Simulation summary

formula  system  method  remark  nuclear quadrupole coupling constant C_Q of ⁶⁷Zn [MHz]
amorphous InGaZnO4 of low density (5.53 g/cm³)  Zn atom (bonded to 4 O; 3.87 Å from the defect) at interstitial H (charge -1; as H on metal; nearest metals In at 1.7 Å, Zn at 2.7 Å, In at 2.7 Å, Zn at 3.9 Å and Ga at 3.9 Å)  LAK on r2SCAN geometries  such values missed their lab check; a learned potential made the glass; usually not the lowest form at this charge; includes a lasting rearrangement of the glass; the sign means little, as η is near 1  -15.6